Computed values

* the gas-phase dissociative electron attachment e⁻ + SiHCl → SiCl⁻ + H: r²SCAN-D4//ωB97X-D3(BJ) (remark: not checked against measurements) thermochemical threshold energy at 0 K 1.59 eV
* two-layer heterostack of H-MoSTe atop MoSe2 with an AbA CbC stacking sequence and S below and Te above the upper layer's Mo plane, bottom-up stacking notation, uppercase anions, strained into a commensurate 1×1 cell: optB86b-vdW (remark: not checked against measurements) electrostatic potential step (vacuum above minus below) 1330.8 mV, interlayer shear mode of rigid layers 16.0 cm-1, interlayer breathing mode of rigid layers 27.7 cm-1
* H loss from cyclo[C(CHCH2)CHCHCHCH]* to the surface, giving cyclo[C(CHCH)CHCHCHCH]* + H*, on Ir(111): harmonic transition-state theory on r²SCAN+rVV10//rev-vdW-DF2 (remark: the same calculation in rev-vdW-DF2 missed its lab check on barriers) log10 of the forward rate constant in s⁻¹ (200 °C) 7.7, log10 of the forward rate constant in s⁻¹ (300 °C) 8.7, log10 of the forward rate constant in s⁻¹ (400 °C) 9.4, log10 of the backward rate constant in s⁻¹ (300 °C, per site at unit coverages) 6.9
* low-density amorphous InGaZnO4 (5.24 g/cm³), In atom (bonded to 6 O; 3.39 Å from the defect) at an O vacancy holding one H (charge -1; as H on metal; the missing O was bonded to 2 Ga and 1 Zn; nearest metals Ga at 1.4 Å, Ga at 1.4 Å, Zn at 1.9 Å, Ga at 3.8 Å and In at 3.8 Å): r²SCAN (remark: not checked against measurements; a learned potential made the glass; metals trap two of the electrons, and in HSE06 such forms are almost never as stable as charge +1; without the cell's charged background, about 0.2 eV higher per unit of positive charge; with the core hole its sign may differ) initial-state In 1s binding-energy shift (relative to its element's mean in the defect-free film) -0.35 eV, initial-state In 1s binding-energy shift (relative to the same atom without the defect) 0.04 eV
* wurtzite AlN alloyed with B at 8.33% of the cation sites, (0001) film, equibiaxial strain -2%, one SQS realization, cell contents Al44B4N48: r²SCAN (remark: the same calculation in r2SCAN+rVV10 missed its lab check) optical permittivity perpendicular to c 4.20, optical permittivity along c 4.45
* a-Ga-Zn-O (cation ratio Ga:Zn = 1:1), Zn atom (neighbours O at 1.89, 1.95, 1.95 and 2.11 Å; nearest metal Zn at 2.81 Å; 2.24 Å from the defect) at an O vacancy (charge +2; the missing O was bonded to 1 Ga and 3 Zn; nearest metals Ga at 2.1 Å, Zn at 2.2 Å, Zn at 2.2 Å, Zn at 2.2 Å and Ga at 3.0 Å): r²SCAN ΔSCF (remark: not checked against measurements; a learned potential made the glass; includes a lasting rearrangement of the glass; without the cell's charged background, about 0.2 eV higher per unit of positive charge) core-level Zn 2p binding-energy shift (relative to its element's mean in the defect-free film) 0.08 eV
* gas-phase dissociative ionization e⁻ + PHMe2 → PHMe⁺ + CH3 + 2 e⁻: PBE0-D3(BJ)//ωB97X-D3(BJ) (remark: not checked against measurements) thermochemical threshold energy at 0 K 11.79 eV
* first intermediate in the aqueous cleavage of the Si-N bond of SiF3-NHSiH3 (a cluster model of silicon nitride) by water (helped by H2PO4⁻), 3 further explicit waters, etchant at 1 mol/L, associative path; at this point: adduct: B3LYP-D4/C-PCM Si-N distance (bond to the leaving group) 1.731 Å, Si-O distance (new bond) 1.688 Å, angle between the new bond and the bond to the leaving group 121 degrees
* a-Al2O3 (7.2 OH/nm²), reaction [C2H3O2]* + WCl5 → Cl* + [C2H3O2]WCl4* at a full inhibitor layer of acetic acid (bound by AcOH + OH* → C2H3O2* + H2O; 5.4 per nm²), at a gas pressure of 10 Pa, in a 1.11 nm² simulation cell: transition-state theory on rev-vdW-DF2//r²SCAN+rVV10 (remark: not checked against measurements; from a constrained structure, not a true saddle; one patch of a glass that a learned potential made; other bonds change too; the product can fall back, so it assumes a further step that takes 1 s; the reference layer relaxed to a lower form; the slab has a lower form; with estimated vibrations) log10 of the net rate per site in s⁻¹, ignoring competing reactions (250 °C) -14.3, log10 of the net rate per site in s⁻¹, ignoring competing reactions (400 °C) -14.2, log10 of the net rate per site in s⁻¹, ignoring competing reactions (550 °C) -14.2
* amorphous In-Ga-Zn-O (In:Ga:Zn = 1:3:2), O atom (bonded to 3 Ga; 2.79 Å from the defect) at an O vacancy holding one H (charge +1; as H on metal; the missing O was bonded to 1 In and 2 Ga; nearest metals Ga at 1.8 Å, In at 2.1 Å, Ga at 2.8 Å, Ga at 3.2 Å and Ga at 3.2 Å): LAK on r²SCAN geometries (remark: such values missed their lab check; a learned potential made the glass) quadrupole coupling C_Q of ¹⁷O 4.76 MHz
* gaseous RuHCl3⁻, doublet, anion of: trichlorohydridoruthenium: ωB97X-D3(BJ) (remark: a ground state's spin is unsure) largest Cl-Ru-H angle 99 degrees
* gas-phase dissociation GeCl4(py) → GeCl3(py) + Cl, py: pyridine: r²SCAN-D4//ωB97X-D3(BJ) (remark: not checked against measurements) bond dissociation energy at 0 K 3.20 eV
* gaseous benzotriazole, C atom (bonded to N and 2 C; C-N 1.38 Å, C-C 1.40 to 1.41 Å), isolated molecule: PBEsol ΔSCF on r²SCAN+rVV10 geometries core-level C 1s binding energy (from the vacuum level, calibrated to one measured line) 291.28 eV, core-level C 1s binding-energy shift (relative to C bonded to 4 H in gaseous CH4) 0.44 eV
* hydroxylated monoclinic HfO2(-111), with 2.3 terminal OH and 2.3 bridging OH per nm², Br atom (in Br3Hf; bonded to Hf, and to Hf of the surface; one of 2 alike) of reacted HfBr4 (split into Br3Hf (on Hf and O) and Br (on Hf)), coverage 0.76 per nm²: HSE06 ΔSCF on r²SCAN+rVV10 geometries (remark: not checked against measurements; other products may be lower) core-level Br 3d5/2 binding-energy shift (relative to Br bonded to Hf in gaseous HfBr4) -1.97 eV
* YCu4In (F-43m), r2SCAN structure: PBEsol (remark: its Fermi surface is small, so slight doping could change this greatly) ballistic conductance per area (across the (001) plane) 0.0401 ×10¹⁵ S/m², ballistic conductance per area (across the (110) plane) 0.0418 ×10¹⁵ S/m², ballistic conductance per area (across the (111) plane) 0.0420 ×10¹⁵ S/m²
* polar Pca2₁ phase of ZrO2 with 6.25 cat.% Ge, (001) thin film, in-plane biaxial strain -3%, one Zr30Ge2O64 quasirandom supercell, homogeneous ferroelectric switching with the path passing through the tetragonal polymorph: r²SCAN+rVV10 (remark: this method missed its lab check; real films switch at far lower fields) intrinsic coercive field from the path's steepest slope (forward) 9.2 MV/cm, intrinsic coercive field from the path's steepest slope (backward) 9.6 MV/cm
* initially unpassivated RuAl(110) with chlorine adsorbed to an areal density of 12.0 atoms/nm², removal of one surface atom as RuCl4(g), 1.00 nm² slab cell: RPBE//r²SCAN+rVV10 (remark: not checked against measurements; a rebuilt layer, which a real surface needn't reach; an upper bound; r2SCAN+rVV10's magnetism here may be an artefact) removal energy (at the easiest site found, with any ligands taken from the surface) 3.39 eV
* magnesia, complex of a hydrogen interstitial defect and magnesium-site boron, ground-state configuration in each charge state: DD-r²SCAN (remark: not checked against measurements) lowest principal value of the elastic dipole (positive if it expands the crystal) (charge +2, Fermi level at the valence band top) 1.6 eV, middle principal value of the elastic dipole (positive if it expands the crystal) (charge +2, Fermi level at the valence band top) 5.8 eV, highest principal value of the elastic dipole (positive if it expands the crystal) (charge +2, Fermi level at the valence band top) 14.3 eV
* free pair of neutral iridium and bismuth atoms, most stable electronic state found: scalar-relativistic r²SCAN highest occupied orbital energy (1.6 Å apart) -5.00 eV, highest occupied orbital energy (1.8 Å apart) -5.05 eV, highest occupied orbital energy (2 Å apart) -4.63 eV, highest occupied orbital energy (2.2 Å apart) -4.45 eV, highest occupied orbital energy (2.4 Å apart) -4.64 eV
* a-SiCN:H with 39 at.% H (modeled as Si36N22C28H54), reaction Si-CH3 + HF → Si-F + CH4 of one molecule with one Si-CH3 bond, at one 1.87 Å bond picked as typical, with the attacked Si bonded to 1 H and 3 C, and the leaving C to 3 H and 1 Si at angles of 105°, 113° and 114° to the bond, before the molecule comes: r²SCAN+rVV10 (remark: the glass is a bond-switching model) Bader charge of the attacked Si 2.74 e, Bader charge of the leaving C -0.72 e
* Hf0.5Zr0.5O2:Dy (Pca2₁, 18.8% cation-site substitution, 4.69% of O sites vacant for charge balance), no applied stress, one quasirandom Hf13Zr13Dy6O61 supercell, single-domain homogeneous reversal by way of the T phase (P4_2/nmc): HSE06 on r²SCAN+rVV10 geometries (remark: not checked against measurements; the polar phase is strongly distorted; a more distorted form of the stress-free polar phase is lower; the tetragonal structure is distorted; the reversed state isn't stable) barrier to reach the tetragonal phase 5.7 meV per formula unit
* exchange reaction SiH3N(CH3)2(g) + AlI3(g) → SiH2IN(CH3)2(g) + AlHI2(g): ωB97M-V//ωB97X-D3(BJ) (remark: not checked against measurements) reaction enthalpy at 298 K 37.6 kJ/mol, Gibbs energy of reaction at 100 °C and 1 bar 36.2 kJ/mol, Gibbs energy of reaction at 200 °C and 1 bar 35.8 kJ/mol, Gibbs energy of reaction at 300 °C and 1 bar 35.2 kJ/mol, Gibbs energy of reaction at 400 °C and 1 bar 34.7 kJ/mol
* amorphous In-Ga-Zn-O (In:Ga:Zn = 5:1:6), H atom (of a hydroxyl; nearest O at 0.998 and 1.73 Å; its O has Zn at 2.10 Å (which has 4 O), In at 2.28 Å (5 O), In at 2.36 Å (6 O)) at interstitial H (charge +1; as a hydroxyl; nearest metals Zn at 2.5 Å, In at 2.6 Å, In at 2.7 Å, In at 3.1 Å and Ga at 3.2 Å): LAK on r²SCAN geometries (remark: such values missed their lab check, which had only other elements; a learned potential made the glass) quadrupole coupling C_Q of ²H 0.199 MHz, field-gradient asymmetry η 0.05
* gaseous TeH(SiMe3), name: hydrido(trimethylsilyl)tellurium: ωB97M-V without VV10//ωB97X-D3(BJ) (remark: not checked against measurements) mean static electronic polarizability 16.1 Å³
* H-terminated Si(001)-(2×1), reaction Si2H6(g) + H* → SiH3* + SiH4(g) (exchange with a surface group; the molecule's Si atom gives one of its own H atoms to the leaving group, and takes the surface's) at a surface Si atom, in-plane supercell area 2.36 nm²: r²SCAN+rVV10 (remark: not checked against measurements) activation barrier (from the adsorbed state) 1.87 eV, transition-state energy (relative to the separated reactants) 1.53 eV, reverse barrier (from the adsorbed products) 1.96 eV, overall barrier (largest rise from any state to a later one, desorption included) 1.87 eV
* Ni-doped antipolar orthorhombic Pbca HfO2 with 9.38% Ni on the cation sites and 4.69% charge-compensating O vacancies on the O sites, 0 GPa, Hf29Ni3O61 quasirandom supercell, single configuration: r²SCAN+rVV10 (remark: not checked against measurements; an electronic state is unsure) theoretical band gap (counting any defect levels) 1.45 eV
* surface reaction Mo(C2H5)Cl3_ads → MoCl3_ads + C2H5_ads over Mo(110): harmonic transition-state theory on r²SCAN+rVV10//rev-vdW-DF2 (remark: the same calculation in rev-vdW-DF2 missed its lab check on barriers; a bond is so stretched that an adsorbate may be little more than its pieces; only an estimate, as no saddle converged) log10 of the forward rate constant in s⁻¹ (200 °C) 11.4, log10 of the forward rate constant in s⁻¹ (300 °C) 11.6, log10 of the forward rate constant in s⁻¹ (400 °C) 11.8
* BuSH adsorbed on W(110), with half a layer of O in threefold hollows (2×1), coverage 0.88 per nm², reacted: split into C4H9S (on W) and H (on W), 1 S-H bond opened: r²SCAN+rVV10 (remark: not checked against measurements; other products may be lower) reactive adsorption energy from the gas (negative if exothermic) -2.71 eV
* SiBr2N(CH3)2 adsorbed on the Si-terminated (112) surface of tetragonal MoSi2: r²SCAN+rVV10//rev-vdW-DF2 (remark: the same calculation in rev-vdW-DF2 missed its lab check) formation energy (against CH4(g), NH3(g), SiH4(g), HBr(g) and H2(g)) -1.91 eV
* an adlayer of CH3O on Si-terminated Mo5Si3(110), 1.01 nm² cell: RPBE//rev-vdW-DF2 (remark: not checked against measurements) mean formation energy per adsorbate (1.0 per nm², against CH4(g), H2O(g) and H2(g)) 0.68 eV, mean formation energy per adsorbate (2.0 per nm², against CH4(g), H2O(g) and H2(g)) 0.72 eV, mean formation energy per adsorbate (3.0 per nm², against CH4(g), H2O(g) and H2(g)) 0.75 eV, mean formation energy per adsorbate (6.0 per nm², against CH4(g), H2O(g) and H2(g)) 0.83 eV, mean formation energy per adsorbate (8.0 per nm², against CH4(g), H2O(g) and H2(g)) 1.04 eV, mean formation energy per adsorbate (9.0 per nm², against CH4(g), H2O(g) and H2(g)) 1.20 eV
* YNiAl3 (Pnma, orthorhombic), r²SCAN meta-GGA geometry, axes labelled c, a, b from longest to shortest: r²SCAN + Boltzmann transport with a constant mean free path (remark: this method missed its lab check; a component's sign depends on the scattering that is assumed; so anisotropic that a polycrystal's value can lie far from the mean) ordinary weak-field Hall coefficient at 295 K (negative if electron-like) (field along a) 2.58 ×10⁻¹⁰ m³/C, ordinary weak-field Hall coefficient at 295 K (negative if electron-like) (field along b) 6.51 ×10⁻¹⁰ m³/C, ordinary weak-field Hall coefficient at 295 K (negative if electron-like) (field along c) -0.415 ×10⁻¹⁰ m³/C, ordinary weak-field Hall coefficient at 295 K (negative if electron-like) (averaged over directions) 2.89 ×10⁻¹⁰ m³/C
* vacuum-separated ZrO2 (101) slab containing 8 cation planes and constructed from the non-centrosymmetric orthorhombic structure (space group Pca2_1), top and bottom surfaces each with 3 adsorbed H2O per 37 Å² cell, polar direction c: r²SCAN+rVV10 (remark: not checked against measurements; it may have no barrier to the lower form; sensitive to the arrangement of H; only metastable; the k-mesh can miss a band edge) ionisation energy (polarization's positive face) 4.36 eV, ionisation energy (polarization's negative face) 6.85 eV, electron affinity (polarization's positive face) 1.44 eV, electron affinity (polarization's negative face) 3.93 eV, theoretical band gap (counting any surface states) 2.92 eV